Computed values

1. Ta(110) (clean surface), surface Ta atom (bonded to 14 Ta, and to N of the adsorbate; 2.2 Å below the adsorbate-free surface's top heavy atom) beside reacted NO (split into N (on Ta) and O (on Ta)), coverage = 0.81/nm2: r²SCAN on r²SCAN+rVV10 geometries (remark: other products may be lower) Bader charge of Ta (ground state) 0.32 e, Bader charge of Ta (with the core hole, counting its charge) -0.56 e